Calculations on double perovskite Ba₂MnMoO₆ with r²SCAN+U yield a surface V_O formation energy of 2.95 eV.